Calculated properties

Crystal	Symmetry	Method	Calculated E_gap [eV]
Pt3Cu	R-3m	AM05	0.00
Cd₂Hg₃S₂Se₃	Cm, #8	PBEsol	0.00